Computed values

[harmonic transition-state theory on optB88-vdW//rev-vdW-DF2] dissociation step *CH₃C(C)CH → *CH₃CC + *CH on the (110) facet of Mo (remark: the same calculation in rev-vdW-DF2 missed its lab check on barriers): log10(k_f/s⁻¹) at 200 °C = 7.6, log10(k_f/s⁻¹) at 300 °C = 8.5, log10(k_f/s⁻¹) at 400 °C = 9.1, log₁₀(k_−1/s⁻¹), reverse step, per site with θ = 1 for each reacting adsorbate, T = 300 °C = 0.8
[harmonic transition-state theory on optB88-vdW//rev-vdW-DF2] surface reaction RuO(OH)_ads → RuO₂_ads + H_ads on single-crystal Ru(0001) (remark: the same calculation in rev-vdW-DF2 missed its lab check on barriers): log10(k_f/s⁻¹) at 200 °C = 4.0, log10(k_f/s⁻¹) at 300 °C = 5.6, log10(k_f/s⁻¹) at 400 °C = 6.7, log₁₀(k_−1/s⁻¹), reverse step, per site with θ = 1 for each reacting adsorbate, T = 300 °C = 5.1